Computed values

According to PBE force theorem, Fe3P (space group I-4) (transition: Curie) has a Curie–Weiss temperature from the magnetic force theorem of 1299 K, a spin-wave bandwidth (magnetic force theorem) of 526 meV and a spin-wave stiffness D from the magnetic force theorem of 270 meV Å². Experiment gives Fe3P (I-4) a Curie-Weiss temperature of 781 K. At the PBE force theorem level, L10 FeNi (transition: Curie) shows a Curie–Weiss temperature from the magnetic force theorem of 1557 K, a spin-wave bandwidth (magnetic force theorem) of 351 meV and a spin-wave stiffness D from the magnetic force theorem of 546 meV Å². When Fe0.5Ni0.5 (alloy, Fm-3m) is measured, the spin-wave stiffness is 200 meV Å² (293 K). At the PBE force theorem level, MnBr2 (space group P-1) (transition: Curie) shows a Curie–Weiss temperature from the magnetic force theorem of -351 K. In the lab, MnBr2 (P-3m1) shows a Curie-Weiss temperature of -2 K (fit 70-180 K). At the PBE force theorem level, copper manganese arsenide (space group P-62m) (transition: Néel) shows a Curie–Weiss temperature from the magnetic force theorem of -1433 K. At the PBE force theorem level, Mn3Ni2Ga (space group Pmmm) (transition: Curie) shows a Curie–Weiss temperature from the magnetic force theorem of 291 K. At the LDA force theorem level, CsCoFeO4 (space group P63) (transition: Curie) shows a Curie–Weiss temperature from the magnetic force theorem of -1838 K and a spin-wave bandwidth (magnetic force theorem) of 475 meV. At the PBE force theorem level, LaMnGa (space group Amm2) (transition: Curie) shows a Curie–Weiss temperature from the magnetic force theorem of -209 K. At the PBE force theorem level, NbV2O6 (space group P42/mnm) (transition: Curie) shows a Curie–Weiss temperature from the magnetic force theorem of 511 K, a spin-wave bandwidth (magnetic force theorem) of 275 meV and a spin-wave stiffness D from the magnetic force theorem of 554 meV Å². According to PBE force theorem, MnVO3(AsO4) (space group P1) (transition: Néel) has a Curie–Weiss temperature from the magnetic force theorem of -111 K. According to PBE force theorem, HfZrFe4 (space group F-43m) (transition: Curie) has a Curie–Weiss temperature from the magnetic force theorem of 1285 K, a spin-wave bandwidth (magnetic force theorem) of 534 meV and a spin-wave stiffness D from the magnetic force theorem of 573 meV Å². At the PBE force theorem level, LaMnNi4 (space group Cmmm) (transition: Curie) shows a Curie–Weiss temperature from the magnetic force theorem of 441 K, a spin-wave bandwidth (magnetic force theorem) of 82 meV and a spin-wave stiffness D from the magnetic force theorem of 213 meV Å². According to PBE force theorem, Sr2VReO6 (space group Fm-3m) (transition: Néel) has a Curie–Weiss temperature from the magnetic force theorem of 173 K. According to PBE force theorem, Fe3Rh (space group P4/mmm) (transition: Curie) has a Curie–Weiss temperature from the magnetic force theorem of 1793 K, a spin-wave bandwidth (magnetic force theorem) of 607 meV and a spin-wave stiffness D from the magnetic force theorem of 378 meV Å². According to PBE force theorem, cubic perovskite SrFeO3 (space group Pm-3m) (transition: Curie) has a Curie–Weiss temperature from the magnetic force theorem of 918 K, a spin-wave bandwidth (magnetic force theorem) of 288 meV and a spin-wave stiffness D from the magnetic force theorem of 171 meV Å². At the PBE force theorem level, Rb2MnBr5 (space group P4/mmm) (transition: Néel) shows a Curie–Weiss temperature from the magnetic force theorem of -370 K, a spin-wave bandwidth (magnetic force theorem) of 51 meV and a magnon speed vm (force theorem) of 40.4 km/s. According to PBE force theorem, Lu2Co17 (space group R-3m) (transition: Curie) has a Curie–Weiss temperature from the magnetic force theorem of 1498 K, a spin-wave bandwidth (magnetic force theorem) of 686 meV and a spin-wave stiffness D from the magnetic force theorem of 740 meV Å². At the PBE force theorem level, MoClF2 (space group I41/amd) (transition: Néel) shows a Curie–Weiss temperature from the magnetic force theorem of -502 K, a spin-wave bandwidth (magnetic force theorem) of 95 meV and a magnon speed vm (force theorem) of 37.5 km/s. At the PBE force theorem level, orthorhombic MnCoSi (space group Pnma) (transition: Curie) shows a Curie–Weiss temperature from the magnetic force theorem of 592 K, a spin-wave bandwidth (magnetic force theorem) of 541 meV and a spin-wave stiffness D from the magnetic force theorem of 256 meV Å². At the PBE force theorem level, Co4Se3S5 (space group R3) (transition: Curie) shows a Curie–Weiss temperature from the magnetic force theorem of 358 K, a spin-wave bandwidth (magnetic force theorem) of 257 meV and a spin-wave stiffness D from the magnetic force theorem of 550 meV Å². According to PBE force theorem, chromium antimony trisulfide (space group Pnma) (transition: Curie) has a Curie–Weiss temperature from the magnetic force theorem of 111 K, a spin-wave bandwidth (magnetic force theorem) of 34 meV and a spin-wave stiffness D from the magnetic force theorem of 28 meV Å². According to PBE force theorem, YMnAl (space group Amm2) (transition: Curie) has a Curie–Weiss temperature from the magnetic force theorem of -744 K. According to PBE force theorem, β-CsCoO2 (transition: Néel) has a Curie–Weiss temperature from the magnetic force theorem of -746 K, a spin-wave bandwidth (magnetic force theorem) of 181 meV and a magnon speed vm (force theorem) of 78.5 km/s. According to PBE force theorem, LaCuTc2O6 (space group R32) (transition: Néel) has a Curie–Weiss temperature from the magnetic force theorem of -623 K, a spin-wave bandwidth (magnetic force theorem) of 278 meV and a magnon speed vm (force theorem) of 98.6 km/s. At the PBE force theorem level, CsVCl2F (space group Cmcm) (transition: Néel) shows a Curie–Weiss temperature from the magnetic force theorem of -462 K, a spin-wave bandwidth (magnetic force theorem) of 117 meV and a magnon speed vm (force theorem) of 52.0 km/s.